DFT results

formula & system & functional & shortest Co-Co bond length at the adsorbate/surface interface [Å] & closest Co(ads)–Al(surf) contact [Å] & closest C(ads)–Co(surf) contact [Å] & closest C(ads)–Al(surf) contact [Å] & closest H(ads)–Co(surf) contact [Å] & C-H bond length of the adsorbed species [Å] \\
\hline
Co(CH3N(CH2)CH2CH2N(CH3)CH3) adsorbed on Al/Co-terminated CoAl(110) precovered with 2.2 I per nm² & slab cell with a surface area of 0.91 nm² & rev-vdW-DF2 & 2.32 & 2.39 & 2.07 & 2.48 & 1.75 & 1.17 \\